Simulation summary

Task: estimate the HSE06 ΔSCF on r²SCAN+rVV10 geometries result for a C atom (bonded to 2 C and N) of intact adsorbed aniline on HfO2(001) (monoclinic, hydroxylated, bridging OH at 7.6 nm⁻²) (coverage 0.95 per nm²) (remark: not checked against measurements).
Answer: C 1s core-level shift relative to C bonded to N and 2 C in gas-phase aniline -0.20 eV

Task: estimate the r²SCAN ΔSCF on r²SCAN+rVV10 geometries result for a C atom (in C6H17HfN2O; bonded to 3 H and C; one of 2 alike) of the adsorbed product of the step O-Hf(NEtMe)3* + H2O → O-Hf(NEtMe)2(OH)* + HNEtMe (earlier: Hf(NEtMe)4 binds at O-H and loses NEtMe as HNEtMe) on ZrO2(-111) (monoclinic, hydroxylated, bridging OH at 4.5 nm⁻²) (coverage 0.75 per nm²) (remark: not checked against measurements; the product may have lower forms).
Answer: C 1s core-level shift (CLS) relative to the C atom with 3 H and one C as nearest neighbors in the free Hf(NEtMe)4 molecule -0.82 eV, ground-state (initial-state) contribution to the C 1s CLS relative to C bonded to 3 H and C in gas-phase Hf(NEtMe)4 0.22 eV and final-state part of the C 1s binding-energy shift vs. C bonded to 3 H and C in gas-phase Hf(NEtMe)4 -1.04 eV

Q: What does HSE06 ΔSCF on r²SCAN+rVV10 geometries give for a C atom (in C3H9Si; bonded to 3 H and Si; one of 3 alike) of reacted SiMe3Cl (split into C3H9Si (on O) and Cl (on Al)) on bare amorphous Al2O3 (coverage 0.90 per nm²) (remark: not checked against measurements; one small patch, and a learned potential made the glass; other products may be lower)?
A: The ΔBE(C 1s) vs. C bonded to 3 H and 1 Si in Me3SiCl(g) is -0.50 eV.

Task: estimate the HSE06 ΔSCF on r²SCAN+rVV10 geometries result for a C atom (bonded to H and 3 C; one of 3 alike) of intact adsorbed La(iPrCp)3 on (101) face of alpha-cristobalite SiO2 carrying 4.9 hydroxyls per square nanometre as single silanols (coverage 0.61 per nm²) (remark: not checked against measurements).
Answer: core-level C 1s binding-energy shift (relative to C bonded to H and 3 C in gaseous La(iPrCp)3, a mean over 3 such atoms) -0.45 eV

Task: estimate the RPBE ΔSCF on r²SCAN+rVV10 geometries result for a C atom (bonded to H, O and C, and to 2 W of the surface) of intact adsorbed benzaldehyde on bare W(110) (coverage 0.88 per nm²) (remark: not checked against measurements).
Answer: core-level C 1s binding-energy shift (relative to C bonded to H, O and C in gaseous benzaldehyde, after adding the adsorbate-free surface's work function) -2.30 eV

Q: What does PBEsol ΔSCF on HSE06 geometries give for a C atom (bonded to 3 Si at 1.77 to 1.79 Å; 2.1 Å from the defect's centre; 2.0 Å into the 4H-SiC from the interface) at a Si vacancy (charge -2; spin moment 2 μB; 3.8 Å into the 4H-SiC from the interface) in a stack of SiO2/4H-SiC(11-20) stack (remark: atoms' shifts narrowly missed their lab check; one small model of the interface; the mean of any spin-split line)?
A: The change in the same atom's C 1s binding energy on introducing the defect is -2.49 eV.

Q: What does PBEsol ΔSCF on r²SCAN+rVV10 geometries give for a C atom (bonded to H and 2 C; C-C 1.41 Å; one of 4 alike) of intact adsorbed aniline on AlN (0001) face with adsorbed fluorine (F/top-layer Al atomic ratio = 0.75) (coverage 1.00 per nm²) (remark: not checked against measurements; the slab has an unscreened polarization field; a bond of the surface opens)?
A: The C 1s core-level shift (CLS) vs. C bonded to H and 2 C in gas-phase aniline, averaged over 4 such atoms is 1.19 eV.